DFT results

crystal, space group, system, theory, surface energy γ [J/m2]
TaTiSi₂ (100) surface, "Cmmm, #65", 8.9 Å thin film, PBE, 1.97